- ZnPt2Sc in I4/mmm, #139, neutral point defect V_Zn, 32 atoms per supercell, pure elements as reference: HSE06 hybrid DFT (remark: doubtful: it includes the strain energy of another functional's geometry) formation energy 1.5 eV
- ordered CdSe0.5Te0.5 in P3m1, #156, neutral point defect H_i, 36 atoms per supercell, pure elements as reference: vdW-DF (remark: doubtful: it includes the strain energy of another functional's geometry) formation energy 2.2 eV
- Ga4AsBi3 in P-43m, neutral As vacancy, 32-atom cell: HSE06 hybrid DFT density of states within about 0.4 eV of the Fermi energy 0.347 states/eV per atom
- BeHg3S2Te2 in Cm: PET-OMat-S (machine-learned potential) volume 28 Å3/atom
- Sn2NiBa in R-3m, #166: DFT (PBEsol) lowest zone-center optical phonon frequency (negative if imaginary) 86.21 cm-1
- Mg2Pd2Ga3 in C2/m, (001) surface, 12.4 Å film: HSE06 hybrid DFT E_vac − E_F 4.0 eV
- Sr2ZnTeO6 in C2/m, In substituting for Zn, 1 in 4: AM05 (remark: doubtful: it includes the strain energy of another functional's geometry) ΔE_sub 0.3 eV
- ZnCu2O3 in Pmmn, #59, (100) slab, 7.8 Å thick layer: DFT (PBEsol) electron affinity (EA) 4.7 eV
- Au6Ag15Zn10Ni2 in P1, far pair: DFT (PBEsol) density of states within about 0.4 eV of the Fermi energy 0.344 states/eV per atom
- TiNb2WAl12 in Cmm2, neutral Nb vacancy (site 1 of 2), 48-atom cell, from the pure elements: PET-MAD-S 1.6 (machine-learned potential) formation energy 2.8 eV
- ordered TiTa0.5Nb0.5C in P3m1, #156: PET-OMat-S (machine-learned potential) formation energy from the elements -0.6 eV/atom
- NiCo8Fe2Mn in Cmm2, #35, (010) slab, 15.7 Å thick layer: HSE12 (remark: doubtful: it includes the strain energy of another functional's geometry) γ_surf 1.2 J/m²